Calculated properties

[PBE] Al2Sn (P-3m1), on the lattice of GaAl2: lowest optical phonon at the zone centre (negative if imaginary) = 55.20 cm⁻¹
[r2SCAN+D3(BJ)] NaAsNBr (R3m) (remark: doubtful: it includes the strain energy of another functional's geometry): formation energy = -0.31 eV per atom